formula & space group & case & theory & remark & result \\
\hline
amorphous SiO$_2$ surface with 4.1 OH groups per nm² & - & band of the C-H stretch of CH bonded to two C and Hf (5 modes per cell) at the reacting site before the step O-H* + (O)2Hf(C5H5)(NMe2)* → (O)3Hf(C5H5)* + HNMe2 (earlier: HfCp(NMe2)3 binds at O-H and loses NMe2 as HNMe2, then the grafted group loses NMe2 as HNMe2 to another O-H), 1.5 nm² per periodic cell & rev-vdW-DF2 & one small patch, and a learned potential made the glass & average length of the stretching bonds 1.090 Å \\
aminated monoclinic HfO2(001), with 3.8 bridging NH2 and 3.8 bridging OH per nm², then modified (NH2 replaced by Cl: 0.9 per nm²) & - & recoil ejection of HfCl from the surface, HfCl recoiling as a unit along the outward normal, bound to the surface by 5 Hf–O bonds, its Hf initially 2.54 Å below the uppermost atom, 1.06 nm² supercell at 0 K & r2SCAN molecular dynamics & not checked against measurements; it probably comes clear as an ion, and the cost of making it neutral is counted; may be off, as the trajectory didn't conserve energy well; the threshold for a recoil of one of its atoms alone could be quite different & threshold recoil energy for ejection of Hf as HfClO$_2$ 16.9 eV \\
zirconium & P6$_3$/mmc, #194 & - & PBEsol & - & a-axis length 3.187 Å; unit-cell parameter c 5.115 Å \\
α-aluminium oxide & R$\bar{3}$c, #167 & pair made of a substitutional C impurity at the Al site and a substitutional Y impurity at the Al site, charge +1, atom: O with 1 C at 1.30 Å, 1 Al at 2.02 Å and 1 Y at 2.38 Å, 1.3 Å from the defect & HSE06 ΔSCF on r2SCAN geometries & such values missed their lab check & O 1s binding energy shift with respect to the pristine bulk 2.96 eV \\
iridium dioxide & P4$_2$/mnm, #136 & Au impurity, Δμ$_i$ ≤ 0 and vacancy E$_f$ ≥ 0 as the only bounds on the rich limits, no limits from other compounds & r2SCAN & not checked against measurements; this route is in doubt & equilibrium E$_a$ for interstitial diffusion from the ground-state site, Ir-rich 3.58 eV; equilibrium E$_a$ for interstitial diffusion from the ground-state site, O-rich 6.44 eV \\
amorphous In-Ga-Zn-O (In:Ga:Zn = 3:2:1) & - & In atom (bonded to 6 O; 3.66 Å from the defect) at an O vacancy holding one H (charge +1; as H on metal; the missing O was bonded to 1 In, 1 Ga and 1 Zn; nearest metals Ga at 1.7 Å, In at 2.0 Å, Zn at 3.2 Å, Ga at 3.2 Å and In at 3.7 Å) & r2SCAN & such values missed their lab check, which had only other elements; a learned potential made the glass; includes a lasting rearrangement of the glass & ¹¹⁵In C_Q -367 MHz; EFG asymmetry parameter η 0.45 \\
the reaction Al(CH3CH(CH2)CH3)(MeCp)* → Al(MeCp)* + CH3CH(CH2)CH3* on Al-terminated D023-ZrAl3(110) & - & - & rev-vdW-DF2 & this method puts whole depositions too far uphill & surface reaction energy ΔE, each adsorbate in its own cell -0.17 eV \\
amorphous In-Ga-Zn-O (In:Ga:Zn = 1:4:1) & - & O atom (bonded to 1 In, 2 Ga and 1 Zn; 3.45 Å from the defect) at interstitial H (charge +1; as a hydroxyl; nearest metals Ga at 2.4 Å, In at 2.7 Å, Ga at 3.0 Å, Zn at 3.1 Å and Ga at 3.4 Å) & HSE06 on r2SCAN geometries & such values missed their lab check; a learned potential made the glass; the sign means little, as η is near 1 & ¹⁷O QCC (C_Q) -2.05 MHz \\
a single Rh adatom on monolayer 1T-SnS2 & - & - & transition-state theory on r2SCAN+rVV10 & this method missed its lab check on barriers & surface-diffusion hop rate per path, lowest-barrier direction, 25 °C 1.7e-16 s⁻¹; surface-diffusion hop rate per path, lowest-barrier direction, 100 °C 9.9e-11 s⁻¹; surface-diffusion hop rate per path, lowest-barrier direction, 250 °C 0.00036 s⁻¹; surface-diffusion hop rate per path, lowest-barrier direction, 400 °C 1.6 s⁻¹ \\
Mo(110) with 3.6 Cl per nm² on its terrace & - & etch step *MoCl + *Cl → MoCl2(g) (the Mo is an adatom, and takes Cl from the terrace), 1.12 nm² cell & rev-vdW-DF2//r2SCAN+rVV10 & not checked against measurements & ΔE$_r$ for forming the adsorbed products, before they desorb -0.23 eV \\
bare (100) face of TiN & - & C atom (in CH3; bonded to 3 H, and to Ti of the surface) of the adsorbed product of the step InMe3 → InMe2* + Me*, adsorption density 0.86 nm⁻² & PBEsol ΔSCF on r2SCAN+rVV10 geometries & not checked against measurements; the product may have lower forms & E$_B$(C 1s) + Φ(adsorbate-free surface) − E$_B$(C 1s, C bonded to 3 H and In in gas-phase InMe3) -3.64 eV \\
adsorbed Ag monomer on Ru(0001) stretched biaxially by 1.5% & - & - & r2SCAN+rVV10 & the program warned about an electronic state & nearest-neighbour distance to Ru at the saddle point for the most facile hop 2.66 Å; adatom height at the transition state of the easiest hop, relative to the clean surface's outermost atom 2.24 Å; q$_{Bader}$(TS), lowest-barrier hop 0.03 e; abs(μ$_{spin}$) on the adatom (Hirshfeld, easiest-hop saddle) 0.00 Bohr magnetons \\
ordered Hf$_{0.5}$Zr$_{0.5}$O$_2$ & Pc, #7 & pair made of a substitutional La impurity at the Zr site and the O vacancy, on the O sublattice with 1 Hf and 2 Zr neighbours, average bond length 2.11 Å, total magnetization 1 μB for q = +2 and 0 μB for q = +1 & DD-r2SCAN & such values missed their lab check & vertical emission energy for recombination of a conduction band electron with the defect in charge state +2 4.11 eV \\
oxygen vacancy in amorphous indium–antimony oxide (In:Sb atomic ratio 5:1) & - & mean over sites, Fermi level at the conduction band minimum, against ½O$_2$ & HISS & a learned potential made the glass; not checked against measurements; some of its traps are shallow in r2SCAN, and may ionise in a larger cell; at some sites another trap is over 1 eV lower & formation energy in charge state 0 3.51 eV \\
amorphous Si$_2$N$_2$O slab with 1.7 NH$_2$/nm², 3.4 OH/nm² and 3.4 NH/nm² on its surface & - & I atom (bonded to Hf; accepting an H bond from N; one of 3 alike) of intact adsorbed HfI4, adsorption density 0.85 nm⁻² & HSE06 ΔSCF on r2SCAN+rVV10 geometries & not checked against measurements; one small patch, and a learned potential made the glass; the surface is metastable, as it has a lower form; a bond of the surface opens & I 3d5/2 binding energy shift relative to I bonded to Hf in gas-phase HfI$_4$ -2.55 eV \\
Ge(100)-(2×1)-H with singly H-terminated dimer atoms & - & reaction Ge-H* + AlCl3 → Ge-AlCl2* + HCl (ligand exchange on a hydrogen-ended surface), in-plane supercell area 1.28 nm² & HSE06-D3(BJ)//r2SCAN+rVV10 & not checked against measurements & binding energy before reaction (negative if bound) -1.05 eV \\
CH$_3$O on MeCp-covered Rh(211) (MeCp coverage 1.7 nm⁻²) & - & slab cell with a surface area of 1.78 nm² & rev-vdW-DF2 & this method missed its lab check on clean surfaces; the layer has a lower arrangement that the search missed; the clean surface's cell may differ in width & ΔE$_{ads}$ relative to the clean surface (positive = weaker adsorption) 0.09 eV \\
SiH$_3$SiH$_2$ adsorbed on Ru/Si-terminated CsCl-type RuSi(110) precovered with 14.4 F per nm² & - & slab cell with a surface area of 0.97 nm² & RPBE//rev-vdW-DF2 & the same calculation in rev-vdW-DF2 missed its lab check on clean surfaces; the surface itself rearranges; the layer rearranges into a lower form than its reference; an adsorbed state may be short-lived; a bond is so stretched that an adsorbate may be little more than its pieces; the search may have missed a lower arrangement of the layer; may include a further rebuilding of the surface; the layer is metastable; the clean surface was searched harder than the layer & ΔE$_{ads}$ relative to the clean surface (positive = weaker adsorption) 3.02 eV \\
Al substituting for Si at the coincidence interface of tetragonal MoSi2(110) with Ta-terminated WC-type TaN(0001) & - & one solute atom per 0.71 nm², matched at 4:9 surface cells, rotated by 0.1°, TaN strained by 2.8% and 2.5% & PBEsol & the same calculation in r2SCAN missed its lab check; an idealized interface, with no sites tried inside the TaN; the conductor would break within itself first & Rice-Wang strengthening energy per solute atom (positive = strengthening, negative = embrittling), solute remaining on the TaN surface 1.11 eV \\
Ti$_5$Si$_3$ thermal ALD (Ti(N(CH$_3$)$_2$)4 pulse, then Si$_2$H$_6$ pulse) on the Si/Ti-terminated (0001) face of Ti$_5$Si$_3$ & - & doses: 10 Pa for 2 s then 100 Pa for 10 s, with 5 s purges & a mean-field microkinetic model on rev-vdW-DF2 (worse than guessing on published processes) & this model missed its lab check; the model has no sink for the precursor's carbon, so any that stays limits growth; no growth of Ti5Si3, with solid TiH2 favoured; that may be false, as this functional puts deposition too far uphill & net Si growth per cycle at 100 °C 0.00 atoms/nm²; net Ti growth per cycle at 100 °C 0.00 atoms/nm² \\
the reaction SiH3CH3* → CH3* + SiH3* on Si-terminated NiSi2(111) precovered with 15.6 Si per nm² & - & 1.15 nm² cell & rev-vdW-DF2 & this method missed its lab check on clean surfaces' barriers; it binds differently on the clean surface & transition-state destabilization relative to the clean surface, both energies referenced to the gas (positive = less stable) 0.20 eV \\
B–O bond scission by F⁻(aq) in the BF$_2$–OSi(OH)$_3$ cluster model of borosilicate glass & - & extra explicit waters: 3, etchant: 1 M, mechanism: associative & LC-ωPBE-D3(BJ)/SMD//B3LYP-D4 & this method missed its lab check; the change with temperature is unreliable; the vibrations don't confirm a saddle & log10 of the Eyring rate constant per bond (s⁻¹) at 80 °C and 1 M etchant -1.3 \\
c-boron nitride & - & substitutional Cu impurity at the B site, μ$_{tot}$(q = +1) = 3 μB, μ$_{tot}$(q = 0) = 2 μB & DD-r2SCAN & - & (1+/0) defect level above the top of the valence band 1.03 eV; (1+/0) defect level below the bottom of the conduction band 5.65 eV \\
CF$_3$C(O)O(a) → CF$_2$C(O)O(a) + F(a) on the Ir(111) surface with a preadsorbed oxygen density of 5.8 atoms/nm² & - & slab cell with a surface area of 1.03 nm² & optB88-vdW//rev-vdW-DF2 & the same calculation in rev-vdW-DF2 missed its lab check on clean surfaces' barriers & intrinsic activation energy of the surface step, from the adsorbed reactant 2.11 eV; reverse activation barrier from the separately adsorbed products 1.47 eV; transition-state destabilization relative to the clean surface, both energies referenced to the gas (positive = less stable) 0.76 eV \\
protonolysis reaction BCl$_3$(g) + CH$_3$CH$_2$OH(g) → BCl$_2$OCH$_2$CH$_3$(g) + HCl(g) & - & - & PBE0-D3(BJ)//ωB97X-D3(BJ) & the same calculation in ωB97M-V missed its lab check on activation energies & activation enthalpy ΔH‡ at 298 K for the singlet pathway from isolated reactants 10.6 kJ/mol \\
Si(110), with one H on each top Si atom & - & etch step H2O2(g) → H2O (near the surface, with no covalent bond to it) + O (on the site's own Si and its neighbour Si), with the surface's Si-Si parted (the first reaction of H2O2 near the Si-Si back bond of (*Si)(*SiH)SiF2; once the site has reacted with 1 HF), 1.25 nm² cell & r2SCAN+rVV10 & - & change in the slab's outward dipole per simulation cell on going from the unreacted surface to the saddle point 0.05 e Å; Hirshfeld charge of the reacting Si in the TS 0.29 e; change in outward dipole moment per cell from the initial surface to the adsorbed products -0.01 e Å \\
rhodium aluminide & Pm$\bar{3}$m, #221 & I bound to the Rh vacancy, I neighboring 8 Al and 6 Rh, vacancy creation included, reference states: I2(g) for added I, elemental rhodium for removed Rh & RPBE on rescaled r2SCAN geometries & not checked against measurements & E$_{sol}$ (no ZPE) 7.46 eV; energy of dissolution (r2SCAN ZPVE included) 7.48 eV \\
pre-reaction complex of the gas-phase protolysis SnCl$_2$ + CH$_3$SH → Sn(CH$_3$S)Cl + HCl & - & singlet spin state & PBE0-D3(BJ)//ωB97X-D3(BJ) & not checked against measurements & enthalpy at 298 K with respect to the infinitely separated reactants -69.7 kJ/mol \\
hexagonal 4H-SiC(11$\bar{2}$0), initially bare, with F adsorbed at 1.9 per nm² & - & reaction HF(g) → F(surface) + 1/2 H2(g), 1.07 nm² slab cell & r2SCAN+rVV10 & this method missed its lab check on metals & average ΔE of reaction over the coverage range from zero to the present coverage -1.97 eV \\
amorphous In-Ga-Zn oxide (In:Ga:Zn = 10:1:1) & - & O atom (bonded to 2 In and 1 Ga; 2.85 Å from the defect) at an O vacancy holding one H (charge +1; as H on metal; the missing O was bonded to 3 In and 1 Ga; nearest metals Ga at 1.9 Å, In at 2.3 Å, In at 2.5 Å, In at 2.8 Å and In at 3.5 Å) & r2SCAN & such values missed their lab check; a learned potential made the glass & ¹⁷O QCC (C_Q) 5.01 MHz; EFG asymmetry parameter η 0.33 \\
gallium(III) phosphide & - & pair made of a substitutional Si impurity at the Ga site and the Ga vacancy, charge 0, Cs symmetry, local vibrational mode: the 2nd highest of 4 & HSE06 at r2SCAN's lattice & the ground state's spin is unsure & harmonic frequency calculated in the 64-atom host supercell with one k-point 451 cm-1 \\
amorphous In-Ga-Zn-O (In:Ga:Zn = 5:1:6) & - & O atom (bonded to 1 In and 3 Zn; 2.88 Å from the defect) at an O vacancy (charge +2; the missing O was bonded to 2 In and 2 Zn; nearest metals Zn at 2.1 Å, In at 2.2 Å, In at 2.6 Å, Zn at 2.8 Å and Zn at 3.1 Å) & r2SCAN & such values missed their lab check; a learned potential made the glass & ¹⁷O QCC (C_Q) 3.29 MHz; EFG asymmetry parameter η 0.35 \\